r2SCAN run on La4YSi2B8 (space group P4/mbm, No. 127) finished: average volume per atom = 16.2 Å3/atom
r2SCAN+rVV10 run on tellurium(VI) oxide (space group R-3c, No. 167) finished: ε_STH − ε_VBM = 1.44 eV, hole self-trapping energy = 0.49 eV
r2SCAN+rVV10 run on (0 0 1) CaScBi surface (space group I4/mmm, No. 139) finished: surface energy per unit area = 0.54 J m⁻²
r2SCAN run on Zn18NbW17N36 (space group P-6m2, No. 187) finished: incompressibility = 286 GPa